Calculated properties

Formula, Symmetry, Method, Result
SrRu₂Rh₂B₄, "P4̄, #81", r2SCANh, density ρ 7.92 g/cm^3; formation energy with respect to competing phases 52 meV per atom
LiVS2, P63/mmc, r2SCAN+rVV10, density ρ 3.45 g/cm^3; formation energy with respect to competing phases 26 meV per atom; cohesive energy E_c 4.53 eV atom⁻¹
Tm4S3, R-3m, PBEsol, density ρ 8.71 g/cm^3; D(E_F) 0.34 per eV per atom
Sc₃VO, "P4/mmm, #123", r2SCAN, density ρ 3.81 g/cm^3; formation energy with respect to competing phases 66 meV per atom; cohesive energy E_c 5.14 eV atom⁻¹; D(E_F) 0.50 per eV per atom
Ca₃MoN₃, "P6₃/m, #176", r2SCAN, density ρ 3.48 g/cm^3; formation energy with respect to competing phases 66 meV per atom; cohesive energy E_c 4.75 eV atom⁻¹; D(E_F) 0.30 per eV per atom
Ni₈Pd, "I4/mmm, #139", r2SCAN, density ρ 9.61 g/cm^3; formation energy with respect to competing phases 23 meV per atom; cohesive energy E_c 4.57 eV atom⁻¹; D(E_F) 1.18 per eV per atom
Nb₂Tc₂C₃, "C2/m, #12", PBEsol, density ρ 8.48 g/cm^3; formation energy with respect to competing phases 121 meV per atom; D(E_F) 0.47 per eV per atom
Li₄Al₃NbO₈, "P6₃/mmc, #194", r2SCAN, density ρ 4.07 g/cm^3; formation energy with respect to competing phases 8 meV per atom; cohesive energy E_c 5.76 eV atom⁻¹
AgPtRhO₄, "P2/m, #10", r2SCAN, density ρ 8.32 g/cm^3; cohesive energy E_c 4.21 eV atom⁻¹
Hg₂In₃, "I4/mmm, #139", r2SCAN, density ρ 9.71 g/cm^3; formation energy with respect to competing phases 35 meV per atom; cohesive energy E_c 1.61 eV atom⁻¹; D(E_F) 0.45 per eV per atom
Ge₃Te₄, "R3̄m, #166", r2SCAN+rVV10, density ρ 6.35 g/cm^3; formation energy with respect to competing phases 30 meV per atom; cohesive energy E_c 3.20 eV atom⁻¹; D(E_F) 0.59 per eV per atom
Ca2PdO4, Pbam, r2SCAN, density ρ 4.79 g/cm^3; formation energy with respect to competing phases -3 meV per atom; cohesive energy E_c 4.94 eV atom⁻¹